DFT results

| Formula | Case | Functional | Remark | Reaction energy (each species adsorbed separately) [eV] |
|---|---|---|---|---|
| the reaction RuCp2* + H* → Ru(Cp)* + CpH* on Ru(10-15) | - | RPBE//rev-vdW-DF2 | this method puts whole depositions too far uphill | -1.86 |
| dissociation of adsorbed HCl into Cl* and H* on Mo(110) at a Cl precoverage of 5.3 nm⁻² | surface cell area 1.12 nm² | rev-vdW-DF2 | not checked against measurements; an adsorbed state may be short-lived; the layer rearranges into a higher form than its reference, and a lower one may exist | -1.90 |